With HSE06, we obtain for the molybdenum interstitial in ZrSiO4 (space group I4_1/amd, No. 141) (with the pure elements as reservoirs) (remark: a lower state may be missing; a hybrid suits this metal reservoir poorly; not checked against measurements) a defect formation energy of the +1 charge state for E_F at the valence band edge of 2.06 eV, a defect formation energy of the 0 charge state for E_F at the valence band edge of 6.98 eV and a defect formation energy of the -2 charge state for E_F at the valence band edge of 18.03 eV.